DFT results

Calculations on the (010) face of ordered Si2.5Ge1.5C (#8) (film 5.3 angstroms in thickness) with r²SCAN (remark: doubtful: the cell's symmetry or starting geometry may have kept it from a lower structure) yield a work function φ of 5.16 eV.
With DFT-LDA, we obtain for the (001) face of rock-salt CV (film 10.3 angstroms in thickness) a near-Fermi-level density of states (DOS, window half-width ≈ 0.2 eV) of 0.556 states/eV per atom.
With HSE06@PBE, we obtain for the (11-20) surface of Ca2NI (R-3m) (5.6 Å film) an ionization potential (IP) of 3.80 eV.
Calculations on a nanosheet of In6S2SeTe3 with LAK yield a theoretical VBM–CBM gap of 2.03 eV.
Calculations on HfWO5 (Pm) with RPBE (remark: doubtful: the average over energy may be far from the value at the Fermi level itself, and can even change the other way) yield a near-Fermi-level density of states (DOS, window half-width ≈ 0.4 eV) of 0.043 states/eV per atom.
Calculations on As3Ga6P2Sb (#8) with GW (G0W0 from PBE) yield a theoretical VBM–CBM gap of 0.90 eV.
Calculations on a film, in (11-20) orientation, of AsPSiZn (slab thickness of about 8 Å, indexed in the ordered cell, As atoms nearest the surface replaced with Bi) with optB86b-vdW yield an ionization potential (IP) of 4.28 eV.
With PET-OMAD-S+D3(BJ) (machine-learned potential), we obtain for a nanosheet of ordered InSe0.5S0.5 (#160) (2 ML) a cleaving energy of 0.50 J/m².
With GGA-PBEsol, we obtain for CdHg3S3Se3Zn2 (#157) (remark: doubtful: the gap is so narrow that the bands may be crossed or inverted) a theoretical VBM–CBM gap of 0.12 eV.
Calculations on ordered Ba0.1Sr0.1Ca0.8 (#83) with DFT-LDA (remark: doubtful: it includes the strain energy of another functional's geometry) yield an enthalpy of formation of 0.04 eV/atom.
With HSEsol, we obtain for β-NOTa a theoretical largest spacing between adjacent energy levels near the Fermi level of 2.994 eV and a theoretical occupied-unoccupied gap of 2.994 eV. In the lab, it shows a band gap of 2.4 eV.
Calculations on Zr2Si3Ge (C2) with DFT-LDA yield a near-Fermi-level density of states (DOS, window half-width ≈ 0.2 eV) of 0.344 states/eV per atom.
Calculations on the (001) face of theta-Al2O3 (film 16.4 angstroms in thickness) with GGA-PBE yield an EA of 3.97 eV. As measured, Al2O3 (phase not stated) has an electron affinity of 1.92 eV.
With BLYP, we obtain for hafnium on the niobium site (Hf_Nb) in C2NbSiTa2 (#107) (on 1 of 5 sublattice sites) (remark: doubtful: it includes the strain energy of another functional's geometry) an energy of substitution of -0.32 eV.
With GGA-PBE, we obtain for the (11-20) surface of Ga2AsBi (P3m1) (6.5 Å film) an average nearest-neighbour interatomic distance of 2.559 angstrom, a separation of the film's two opposite outermost atomic planes of 5.077 angstrom and a shortest interatomic distance of 2.471 angstrom.
Calculations on a nanosheet of BiSbTe3 (#160) (2 ML) with PBE+D3(BJ) yield a theoretical minimum direct energy gap of 0.498 eV.
With r2SCAN+rVV10, we obtain for a nanosheet of BrCrS (#59) (layer count 1) a cleaving energy of 0.24 J/m².
With r2SCAN+D4, we obtain for the (110) face of zinc-blende CSi (slab thickness 15.4 Å, H-passivated) (remark: doubtful: it includes the strain energy of another functional's geometry) an E_surf with the bulk solid and H2 molecules as reference states of 0.117 J/m².
Calculations on the (100) face of ordered Hg0.5Zn0.5F2 (#65) (film 3.5 angstroms in thickness) with DFT-LDA yield a theoretical minimum direct energy gap of 0.705 eV.
Calculations on a nanosheet of 1T-S2Ta (#164) (2 ML) with PBE+D3(BJ) yield an average nearest-neighbour interatomic distance of 2.469 angstrom, a geometric thickness (center to center of the outermost atoms) of 8.901 angstrom and a mean layer spacing of 5.806 angstrom.
With GGA-PBE, we obtain for B2 CaCd (#221) a near-Fermi-level density of states (DOS, window half-width ≈ 0.4 eV) of 0.690 states/eV per atom, a Drude ħω_p (rms average over x, y and z) of 6.037 eV and a bulk resistivity × MFP, directional mean of 10.89 10⁻¹⁶ Ω m².
With PBE+D3(BJ), we obtain for a sheet of HfZrS2Te2 (Pm) (1 layer) (remark: doubtful) a work function φ of 4.63 eV.
With r²SCAN, we obtain for the (11-20) surface of GaAlSb2 (P3m1) (8.8 Å film) an ionization potential (IP) of 5.14 eV.
Calculations on AlGaInO6Y (#146) with GGA-PBEsol yield a length of lattice vector a of 5.316 angstrom, a c of 13.69 angstrom, a D_calc of 5.894 g/cm³, an average nearest-neighbour interatomic distance of 1.988 angstrom, a mean interatomic distance between gallium and its 6 nearest neighbouring atoms of 2.045 angstrom and a mean interatomic distance between aluminum and its 6 nearest neighbouring atoms of 1.951 angstrom.
Calculations on CoH2O2 (#12) with LDA+U yield a maximum site-projected spin moment of 2.529 Bohr magnetons.
With GGA-PBE, we obtain for AlZn (#166) a length of lattice vector a of 2.871 angstrom and a c of 13.36 angstrom.
Calculations on LaNaO2 (#141) with MACE-MPA-0 (machine-learned potential) yield a bulk modulus B of 86 GPa.
With GGA-PBEsol, we obtain for the (110) face of chalcopyrite P2SnZn (film 4.0 angstroms in thickness) an average nearest-neighbour interatomic distance of 2.355 angstrom, a separation of the film's two opposite outermost atomic planes of 2.567 angstrom and a shortest interatomic distance of 2.301 angstrom.
With SevenNet-0 (machine-learned potential), we obtain for the (11-20) face of MoRu (#187) (film 4.1 angstroms in thickness) a surface energy γ of 2.61 J/m².
Calculations on a neutral vacant zinc site (Va_Zn) in CdMg2O6Zn3 (#146) (simulation box of 24 atoms) with GGA-PBEsol yield a total magnetic moment per cell of 2 Bohr magnetons and a maximum site-projected spin moment of 0.345 Bohr magnetons.
With revPBE, we obtain for the (010) face of ordered Hf1.5Ti0.5N (#38) (film 11.2 angstroms in thickness) a work function φ of 2.95 eV.
Calculations on the (110) face of coloradoite (HgTe) (film 14.1 angstroms in thickness) with HSE yield an ionization potential (IP) of 5.35 eV. When HgTe (F-43m) is measured, the ionisation energy is 5.5 eV (photoelectric threshold).